Calculated properties

We ran revTPSS on MnNiRhSc (space group Pmmm) (remark: doubtful: it includes the strain energy of another functional's geometry) and found that its energy of mixing from ScMnRh2 and ScMnNi2 in the P4/mmm structure is -10.58 meV/atom.